DFT results

low-density amorphous structure of InGaZnO₄ at 5.53 grams per cubic centimetre, Zn atom (bonded to 4 O; 2.49 Å from the defect) at an O vacancy holding two H (charge +2; as one H on metal and a hydroxyl; the missing O was bonded to 1 Ga and 2 Zn; nearest metals Ga at 2.1 Å, Zn at 2.2 Å, Zn at 2.5 Å, Zn at 3.3 Å and Ga at 3.9 Å) by r²SCAN (remark: not checked against measurements; a learned potential made the glass; without the cell's charged background, about 0.2 eV higher per unit of positive charge; with the core hole its sign may differ) -> initial-state Zn 1s binding-energy shift (relative to its element's mean in the defect-free film) 0.18 eV, initial-state Zn 1s binding-energy shift (relative to the same atom without the defect) 0.55 eV